DFT results

compound & symmetry & case & functional & d_NN(Os) at the dislocation core [Å] & Löwdin charge on Os at the dislocation core [e] & distance r from the core center, most stable site [Å] & excess Voronoi volume of the lowest-energy site, evaluated in the undecorated dislocation core [%] \\
\hline
Nb & Im-3m & Os on Nb's site at the 1/2⟨111⟩ screw dislocation, Burgers vector 1/2⟨111⟩, line along ⟨111⟩, one defect per 8.5 Å of line & DFT-PBEsol & 2.70 & 0.21 & 8.9 & -0.6 \\